Simulation summary

| Crystal | Symmetry | Functional | CBM effective mass [m₀] |
|---|---|---|---|
| Ba2InS6U | P21/c | r²SCAN+rVV10 | 1.90 |
| NbO7Y3 | P-1 | r2SCAN | 2.10 |
| NiO3Ti | P1 | r²SCAN+U | 17.00 |
| Li2O3Re | R-3c | r2SCAN | 1.00 |
| MgH4C4O6 | I222 | r2SCAN | 3.90 |
| C22H18O8 | P-1 | r²SCAN+rVV10 | 4.40 |
| C10H8CoN8O2 | P-1 | r²SCAN+rVV10 | 3.80 |
| CsKSiO3 | P-1 | r2SCAN | 0.44 |
| ScAl2B28 | P1 | r2SCAN | 0.80 |
| CaN2Br2 | C2/m | r²SCAN+rVV10 | 1.10 |
| RhPS | Pca21 | r2SCAN | 0.61 |
| BaCaSi | Pnma | r2SCAN | 0.35 |
| Ag2Ni2O6Te | C2/m | r²SCAN+U | 0.32 |
| LiUO2(BO3) | P21/c | r2SCAN | 24.00 |
| C11H12Cl2 | P-1 | r²SCAN+rVV10 | 5.30 |
| AuAlTe2 | I-42m | r²SCAN+rVV10 | 0.33 |